Simulation summary

With SCAN, we obtain for Si3CGe2 in I-4m2 a density of electronic states g(E) within roughly 0.4 eV on either side of the Fermi level of 0.081 states/eV per atom.
Calculations on a substitutional Sb impurity at the Nb site in NbMoSe2Te2 in P-6m2, no. 187 (1 in every 4 substituted) with DFT (PBE) (remark: doubtful) yield a density of electronic states g(E) within roughly 0.4 eV on either side of the Fermi level of 0.328 states/eV per atom.
With DFT-LDA, we obtain for a neutral Sn-on-Ge antisite in GeSi2C2Sn in P3m1 (24-atom cell) a density of electronic states g(E) within roughly 0.4 eV on either side of the Fermi level of 0.179 states/eV per atom.
With DFT (PBE), we obtain for Zr3C2N in P-31m, no. 162 a density of electronic states g(E) within roughly 0.4 eV on either side of the Fermi level of 0.320 states/eV per atom.
Calculations on Sn substituting for Nb (site 1 of 3) in Nb3RuN4 in P3m1 (under -0.75% of biaxial strain in the (0001) plane, 8.33% Sn) with DFT (PBEsol) yield a density of electronic states g(E) within roughly 0.4 eV on either side of the Fermi level of 0.415 states/eV per atom.
With DFT (PBE), we obtain for In substituting for Fe in Co3NiFe8 in Pm-3m (1 in 16) a density of electronic states g(E) within roughly 0.4 eV on either side of the Fermi level of 0.792 states/eV per atom, a near-EF spin polarization of -52.61 %, a net spin magnetisation per cell of 51.64 Bohr magnetons and a maximum local spin moment of 2.797 Bohr magnetons.
Calculations on a neutral Ta vacancy (site 1 of 3) in TaNbCN in Pm (24-atom cell) with DFT (PBEsol) yield a density of electronic states g(E) within roughly 0.4 eV on either side of the Fermi level of 0.354 states/eV per atom.
Calculations on a substitutional Ti impurity at the vanadium site in NbV2WSi8 in Pmmm, no. 47 (1 in every 4 substituted) with r2SCAN meta-GGA yield a density of electronic states g(E) within roughly 0.4 eV on either side of the Fermi level of 0.318 states/eV per atom.
Calculations on Ti substituting for Na (next to 4 Al, 4 Ge, 4 Na and 1 Si) in Na2Al2SiGe in P4mm (1 in 8) with DFT (PBEsol) yield a density of electronic states g(E) within roughly 0.4 eV on either side of the Fermi level of 0.299 states/eV per atom, a near-EF spin polarization of 17.46 %, a net spin magnetisation per cell of 1.825 Bohr magnetons and a maximum local spin moment of 1.008 Bohr magnetons.
With DFT (PBE), we obtain for TaReS2Te2 in Imm2, no. 44 a density of electronic states g(E) within roughly 0.4 eV on either side of the Fermi level of 0.477 states/eV per atom.
Calculations on FeCo4Ni in P3m1, no. 156 (ε_biaxial = +1%, strain plane (0001)) with DFT-LDA yield a density of electronic states g(E) within roughly 0.4 eV on either side of the Fermi level of 1.233 states/eV per atom, a near-EF spin polarization of -23.67 % and a maximum local spin moment of 2.085 Bohr magnetons.
Calculations on LaAgAl3 in I4mm with DFT (PBE) yield a density of electronic states g(E) within roughly 0.4 eV on either side of the Fermi level of 0.317 states/eV per atom.
With rev-vdW-DF2, we obtain for a substitutional Ge impurity at the Si site (site 3 of 4) in TiTaSi4 in Amm2, no. 38 (12.5% Ge substitution) a density of electronic states g(E) within roughly 0.4 eV on either side of the Fermi level of 0.420 states/eV per atom.
Calculations on a substitutional W impurity at the Hf site in HfZrC in Pmn21, no. 31 (1 in every 8 substituted) with optB86b-vdW yield a density of electronic states g(E) within roughly 0.4 eV on either side of the Fermi level of 0.599 states/eV per atom.
Calculations on a neutral Se vacancy in ZrSSe in P-6m2 (24-atom cell) with PBE+D3(BJ) yield a density of electronic states g(E) within roughly 0.4 eV on either side of the Fermi level of 0.393 states/eV per atom.
Calculations on Sn substituting for Ge in WGeSi in P4/mmm (1 in 8) with DFT (PBEsol) yield a density of electronic states g(E) within roughly 0.4 eV on either side of the Fermi level of 0.212 states/eV per atom.
Calculations on MoGeSi in I4mm with DFT (PBE) yield a density of electronic states g(E) within roughly 0.4 eV on either side of the Fermi level of 0.187 states/eV per atom.
Calculations on a neutral native C interstitial in Zr2CN in P4/mmm, no. 123 (periodic cell with 32 atoms) with DFT (PBE) yield a density of electronic states g(E) within roughly 0.4 eV on either side of the Fermi level of 0.256 states/eV per atom.
Calculations on RuCoNi3Al5 in Amm2, no. 38 with DFT (PBEsol) yield a density of electronic states g(E) within roughly 0.4 eV on either side of the Fermi level of 0.472 states/eV per atom, a near-EF spin polarization of -0.90 % and a maximum local spin moment of 0.495 Bohr magnetons.
With PBE+rVV10L, we obtain for GaAl5N3As3 in P3m1, no. 156 a density of electronic states g(E) within roughly 0.4 eV on either side of the Fermi level of 0.087 states/eV per atom.
Calculations on Se substituting for Sb (site 2 of 5) in InGa6As2Sb5 in R3m (5% Se) with DFT (PBEsol) yield a density of electronic states g(E) within roughly 0.4 eV on either side of the Fermi level of 0.088 states/eV per atom.
With DFT (PBEsol), we obtain for Pt5InSi in P4/mmm, no. 123 (remark: doubtful) a density of electronic states g(E) within roughly 0.4 eV on either side of the Fermi level of 0.383 states/eV per atom.
With DFT (PBEsol), we obtain for a substitutional As impurity at the Si site in TiNbSi2 in Immm, no. 71 (+0.5% biaxial strain in the (001) plane (indexed on the ordered cell), 6.25% As doping) a density of electronic states g(E) within roughly 0.4 eV on either side of the Fermi level of 0.518 states/eV per atom.
Calculations on SnPtSe4 in P-3m1, no. 164 with r2SCAN meta-GGA yield a density of electronic states g(E) within roughly 0.4 eV on either side of the Fermi level of 0.149 states/eV per atom.